crystal, system, functional, remark, acceptor ionization energy (0/-1) [eV], "shift per unit pressure of the (0/-1) defect level measured from the valence band edge, E_T − E_V [meV/GPa]", pressure coefficient of E_C − ε(0/-1) [meV/GPa]
α-Al₂O₃, "Li substitutional on Al, energetically preferred configuration in each charge state", HSE06 hybrid DFT, not checked against measurements, 1.19, 1, 50